Calculated properties

Task: estimate the r2SCAN on r2SCAN+rVV10 geometries result for a surface Hf atom (bonded to 6 O, and to O of the adsorbate; 1.6 Å below the adsorbate-free surface's top heavy atom; one of 2 alike) beside the adsorbed product of the step O-MoO2Cl* + H2O → O-MoO2(OH)* + HCl (earlier: MoO2Cl2 binds at O-H and loses Cl as HCl) on hydroxylated monoclinic HfO2(-111), with 2.3 terminal OH and 2.3 bridging OH per nm² (coverage 0.76 per nm²) (remark: the product may have lower forms).
Answer: Bader charge of Hf (ground state) 2.68 e, Bader charge of Hf (with the core hole, counting its charge) 2.83 e and range of the initial-state Hf 4f7/2 shifts over the like atoms (highest less lowest) 0.06 eV

Q: What does r²SCAN give for the fcc copper (111) junction with a 2-atomic-plane hcp ruthenium (0001) liner (bottom/middle/top, surface cell ratio 13:12:13, ε_max = 1.8%, in-plane rotation of close-packed rows between adjacent crystals 16° (lower interface), 16° (upper interface), leads co-oriented) (remark: an idealized interface)?
A: The interlayer spacing (between the Ru and the upper Cu) is 2.29 Å and the shortest Ru-Cu distance (between the Ru and the upper Cu) is 2.47 Å.

Q: What does scalar-relativistic ωB97M-V give for the Al + Ca system (two neutral atoms in free space) (lowest state found, E(AB) − E(A) − E(B)) (remark: not checked against measurements)?
A: The interaction energy (0.45 Å apart) is 855.7 eV, the interaction energy (0.5 Å apart) is 632.6 eV, the interaction energy (0.6 Å apart) is 372.5 eV, the interaction energy (0.7 Å apart) is 239.4 eV, the interaction energy (0.8 Å apart) is 164.7 eV and the interaction energy (0.9 Å apart) is 116.0 eV.

Q: What does r2SCAN+rVV10 give for GaMe3 adsorbed on GaN(0001), with NH2 on three in four of the top Ga atoms and NH3 on the rest (coverage 0.95 per nm², intact) (remark: the slab has an unscreened polarization field)?
A: The deformation energy of the surface is 0.22 eV, the deformation energy of the adsorbate is 0.36 eV, the interaction energy of the deformed adsorbate and surface is -1.40 eV and the nonlocal dispersion term of the adsorption energy is -0.37 eV.

Task: estimate the scalar-relativistic r2SCAN result for the Zn + Pd system (two neutral atoms in free space) (spin-polarized (unrestricted), lowest state found).
Answer: expectation value of S² (2.2 Å apart) 0.00

Q: What does r2SCAN-D4//ωB97X-D3(BJ) give for the gas-phase dissociation Mo(CO)4(PMe3) → Mo(CO)3(PMe3) + CO (remark: not checked against measurements)?
A: The bond dissociation energy at 0 K is 1.81 eV.

Q: What does RPBE on r2SCAN geometries give for an extra W atom in amorphous Ta4N5 (relaxed from the largest voids, mean over sites) (remark: not checked against measurements; a learned potential made the glass; the glass settled further at some sites)?
A: The solution energy (against bulk W) is 1.47 eV.

Q: What does r²SCAN give for an O vacancy holding one H in amorphous In-Ga oxide (In:Ga = 1:2) (charge -1, with H bonded to Ga at 1.59 Å, Ga at 2.00 Å, and 2.52 Å from the nearest O) (remark: a learned potential made the glass; this method's wavenumbers just missed their lab check)?
A: The highest harmonic wavenumber of H is 1815 cm-1 and the Bader charge of H is -0.46 e.

Q: What does r²SCAN give for a Zn atom (bonded to 3 O; to 4 O without the defect; 2.71 Å from the defect) at interstitial H (charge -1; as a hydroxyl; nearest metals Ga at 2.5 Å, Ga at 2.7 Å, In at 2.7 Å, Zn at 2.7 Å and Ga at 2.8 Å) in amorphous form of InGaZnO4 (remark: not checked against measurements; a learned potential made the glass; it may ionize in a larger cell; metals trap two of the electrons, and in HSE06 such forms are almost never as stable as charge +1; includes a lasting rearrangement of the glass; without the cell's charged background, about 0.2 eV higher per unit of positive charge; with the core hole its sign may differ)?
A: The initial-state Zn 1s binding-energy shift (relative to its element's mean in the defect-free film) is 1.14 eV and the initial-state Zn 1s binding-energy shift (relative to the same atom without the defect) is 0.40 eV.

Q: What does transition-state theory on HSE06-D3(BJ)//r2SCAN+rVV10 give for the reaction O-H* + Mo(PhEt)2 → O-Mo(PhEt)(PhEt·H)* (Mo(PhEt)2 = bis(ethylbenzene)molybdenum) at a full inhibitor layer of trimethoxy(propyl)silane (bound by Si(nPr)(OMe)3 + H* → SiC5H13O2* + CH4O; 2.8 per nm²), less one molecule per cell, on amorphous SiO2 with 4.1 OH per nm² (1.45 nm² cell, gas at 10 Pa) (remark: not checked against measurements; a spectator ligand has slipped on or left its metal; an unconfirmed saddle; one patch of a glass that a learned potential made; the slab has a lower form; with estimated vibrations)?
A: The log10 of the reverse rate constant in s⁻¹ (250 °C) is 9.4.

Q: What does r2SCAN+rVV10 give for one Hf atom on suspended graphene with a H-saturated double vacancy, each of its 4 edge atoms bearing one H (transition state for permeation through the layer)?
A: The distance from the sheet's mid-plane is 0.27 Å, the Bader charge of Hf is 1.80 e, the Hirshfeld moment of Hf is 0.00 μB, the net spin moment is 0 μB, the shortest Hf-C distance is 2.07 Å and the shortest Hf-H distance is 2.11 Å.

Q: What does HISS give for O interstitial in amorphous In-Ga-Zn-O (In:Ga:Zn = 1:1:2) (peroxo site, q = 0 geometry: d(O–Ga) = 1.89 and 1.97 Å, d(O′–Zn) = 2.10 Å, d(O′–In) = 2.14 Å) (remark: a learned potential made the glass; not checked against measurements, and a related check on crystals missed; a single hole may be bound too weakly; one site in one model; includes a lasting rearrangement of the glass)?
A: The transition level below conduction band (-1/-2) is 1.72 eV and the transition level above valence band (-1/-2) is 1.75 eV.

Task: estimate the RPBE//rev-vdW-DF2 result for the reaction Zr(N(CH3)2)4* → Zr(N(CH3)2)3* + N(CH3)2* on Si-terminated ZrSi2(021) (axes c < a < b).
Answer: energy of the transition state relative to the gas-phase reactant 0.47 eV

Q: What does harmonic transition-state theory on r2SCAN+rVV10//rev-vdW-DF2 give for CH3CH(CH3)NCHCNCH(CH3)CH3(a) → CH3CH(CH3)NCCHNC(CH3)CH3(a) + H(a) on CoSi(100)-Co/Si (remark: the same calculation in rev-vdW-DF2 missed its lab check on barriers; the slab's lower magnetic state isn't used)?
A: The log10 of the forward rate constant in s⁻¹ (200 °C) is 4.1, the log10 of the forward rate constant in s⁻¹ (300 °C) is 5.6, the log10 of the forward rate constant in s⁻¹ (400 °C) is 6.6 and the log10 of the backward rate constant in s⁻¹ (300 °C, per site at unit coverages) is 9.4.

Q: What does ωB97M-V//ωB97X-D3(BJ) give for removal of one neutral iodine atom from ReI4⁺ in vacuum to leave ReI3⁺ (remark: not checked against measurements)?
A: The dissociation energy at 0 K is 2.16 eV.

Task: estimate the r2SCAN+rVV10//rev-vdW-DF2 result for the reaction cyclo[CH2CH2CH2CHCH2CH2CHCH]* → cod* + H* on Ru(0001) (cod: 1,5-cyclooctadiene) (remark: the same calculation in rev-vdW-DF2 missed its lab check).
Answer: activation barrier from the adsorbed reactant 0.53 eV

Q: What does PBEsol on r2SCAN geometries give for Fe substituting for Ti at the unstable stacking fault for 1/2[1-10] slip on (110) in titanium mononitride (TiN) (space group Fm-3m) (remark: not checked against measurements)?
A: The segregation energy (on the site nearest the fault plane, negative if bound) is -0.674 eV.

Q: What does ωB97M-V//ωB97X-D3(BJ) give for the gas-phase oxidative addition Ir(CH2CHCH2)(CO)3 + SiH2Cl2 → Ir(CH2CHCH2)(SiH2Cl)Cl(CO)3 (remark: this method missed its lab check on activation energies)?
A: The activation enthalpy at 298 K (from separated reactants, singlet path) is 111.9 kJ/mol.

Q: What does PBE0-D3(BJ) give for the gas-phase reaction GeF4(py) → GeF4 + pyridine (py: pyridine) (remark: not checked against measurements)?
A: The bond dissociation enthalpy at 298 K is 74.9 kJ/mol and the reaction entropy at 298 K and 1 bar is 145 J/(mol K).

Task: estimate the r2SCAN+rVV10 result for rutile-type TiO2 with 2 substitutional Al on the Ti sublattice and 1 vacancy on the O sublattice per 8-formula-unit cell (most energetically favorable configuration examined, (001) film with +1% biaxial misfit strain, symmetry Cm) (remark: not checked against measurements).
Answer: effective coordination number of Ti 5.3, largest displacement of Ti from its ideal site 0.45 Å and largest displacement of O from its ideal site 0.28 Å

Task: estimate the HSE06 on r2SCAN+rVV10 geometries result for wz-Al0.67Sc0.33N with a cation-site Ga concentration of 16.7% ((0001) thin film, -1% epitaxial strain, one Al24Sc16Ga8N48 SQS supercell, lowest unconstrained path found for ferroelectric switching of 48 f.u.).
Answer: calculated band gap (at the transition state) 4.37 eV

Q: What does PBE0-D3(BJ)/SMD//B3LYP-D4 give for HF-induced splitting of GeF3-OGe(OH)3 (GeO2 model cluster) at its Ge–O bond under aqueous conditions (explicit solvation by 3 further H2O, 1 mol dm⁻³ etchant, by an associative mechanism) (remark: this method missed its lab check)?
A: The Gibbs energy of the fifth transition state relative to the separated reactants (Ge-O breaks, 25 °C) is -15.2 kJ/mol and the Gibbs energy of the product complex relative to the separated reactants (25 °C) is -48.7 kJ/mol.

Task: estimate the transition-state theory on r2SCAN+rVV10 result for the reaction SiH3Cl(g) → SiH2Cl* + H* (dissociative adsorption) at neighbouring atoms of two dimers in one row (bare Ge and bare Ge) on clean Si(001)-(2×1) surface (periodic surface cell, 2.36 nm²) (remark: this method missed its lab check on barriers; a state with two lone dangling bonds may have a lower, spin-polarized form).
Answer: log10 of the rate constant of crossing the barrier in s⁻¹ (from the adsorbed state, 800 °C) 9.6 and log10 of the rate constant of crossing the barrier in s⁻¹ (from the adsorbed state, 1000 °C) 9.9

Q: What does DD-PBE0 on HSE06 geometries give for a hydrogen interstitial next to a missing silicon atom in 3C-silicon carbide (space group F-43m) (3C structure, defect charge 0, electron spin 3/2, nearly C3v-symmetric) (remark: a state with opposed spins is lower; not HSE06's ground state)?
A: The net spin on all the C atoms is 2.74 electrons, the net spin on all the H atoms is 0.10 electrons and the net spin on all the Si atoms is 0.17 electrons.

Q: What does LAK give for hydrogen interstitial in an ruthenium(0001)/amorphous HfO2/ruthenium(0001) stack (within the electrode, d = 3.2 Å from interface 1, 10.5×10¹³ cm^-2) (remark: one site in one model; not checked against measurements)?
A: The formation energy at the electrode's Fermi level (against H2 molecules) is 0.35 eV.

Task: estimate the r²SCAN result for Al at the coincidence interface of Cu(111) with N-terminated TiN(111) (one solute atom per 0.66 nm², matched at 4:3 surface cells, rotated by 30°, TiN strained by -2.4% and -2.4%) (remark: not checked against measurements; an idealized interface, with no sites tried inside the TiN; may not be fully relaxed).
Answer: free-surface segregation energy from a substitutional site in bulk Cu (negative if bound) (solute on the TiN fracture surface) -1.39 eV

Task: estimate the PBEsol result for polar Pca2₁ Hf0.5Zr0.5O2 containing Y on 6.25% of cation sites together with compensating O-site vacancies on 1.56% of O sites ((001) layer strained biaxially by 0%, random alloy modelled by a single Hf15Zr15Y2O63 SQS, no domain walls, long axis as 1 and polarization direction as 3, fluorite taken as the nonpolar reference) (remark: not checked against measurements).
Answer: elastic constant C44 81 GPa, elastic constant C55 77 GPa and elastic constant C66 112 GPa

Q: What does r²SCAN give for P21/c ZrO2 with 3.12% of the cations replaced by Ca, charge-balanced by O vacancies at 1.56% site concentration (in-plane cell vectors of the polar phase's (001) plane scaled by +2% biaxial strain, own orientation of lowest energy, one special quasi-random Zr31CaO63 cell) (remark: not checked against measurements)?
A: The mean static permittivity (at fixed strain) is 19.8, the static permittivity normal to the film (at fixed strain, with its long axis in the film's plane and its twofold axis in the film's plane) is 22.2, the mean optical permittivity is 4.77, the lowest principal static permittivity (at fixed strain) is 16.8, the middle principal static permittivity (at fixed strain) is 20.4 and the highest principal static permittivity (at fixed strain) is 22.2.

Task: estimate the B2GP-PLYP-D3(BJ)//ωB97X-D3(BJ) result for the gas-phase dissociation PhSH → C6H5S (SMILES [S]c1ccccc1) + H (parent molecule: benzenethiol) (remark: not checked against measurements).
Answer: bond dissociation energy at 0 K 3.37 eV

Q: What does r2SCAN ΔSCF on HSE06 geometries give for a Ga atom (bonded to 3 N at 1.96 to 2.00 Å; 1.9 Å from the defect's centre; 1.6 Å into the GaN from the interface at the N face (000-1) of GaN) at an N vacancy (charge 0; spin moment 1 μB; 0.9 Å into the GaN from the interface at the N face (000-1) of GaN) in a stack of pseudomorphic Al0.25Ga0.75N on GaN(0001) (remark: atoms' shifts narrowly missed their lab check; one small model of the interface; the alloy is an ordered stand-in; the mean of any spin-split line)?
A: The core-level Ga 2p binding-energy shift (relative to the same atom without the defect) is -0.28 eV.

Task: estimate the B2GP-PLYP-D3(BJ)//ωB97X-D3(BJ) result for the gas-phase electron-impact dissociative ionization e + AlFI → AlI⁺ + F + 2e (remark: not checked against measurements).
Answer: thermochemical threshold energy at 0 K 13.32 eV

Q: What does transition-state theory on rev-vdW-DF2//r2SCAN+rVV10 (no better than guessing on published processes) give for the initial uptake of B2H6 with no inhibitor on bare Si(100), with buckled dimers (p(2×2)) versus methylated amorphous SiO2 (a model of SiOCH), with 2.8 Si-CH3 and 1.4 OH per nm² (gas-phase precursor at a pressure of 10 Pa) (remark: this method missed its lab check on sticking probabilities; first steps on ideal surfaces, not a film's selectivity; one patch of a glass that a learned potential made; the limits are for a further step that takes 1 s or no time; the slab may have a lower form; this approach missed its lab check on selectivity; uptake on bare Si may be too low)?
A: The lower limit of log10 of the uptake rate on bare Si over that on SiOCH (400 °C) is 4.3, the lower limit of log10 of the uptake rate on bare Si over that on SiOCH (500 °C) is 2.1, the lower limit of log10 of the uptake rate on bare Si over that on SiOCH (600 °C) is 0.3, the upper limit of log10 of the uptake rate on bare Si over that on SiOCH (400 °C) is 7.6, the upper limit of log10 of the uptake rate on bare Si over that on SiOCH (500 °C) is 6.5 and the upper limit of log10 of the uptake rate on bare Si over that on SiOCH (600 °C) is 5.7.